Computed values

- MgCdHg2S4 (#6): AM05 (remark: doubtful: it includes the strain energy of another functional's geometry) excess enthalpy over a mechanical mixture of Pmc21 MgHgS2 and Pmc21 CdHgS2 1.880 meV/atom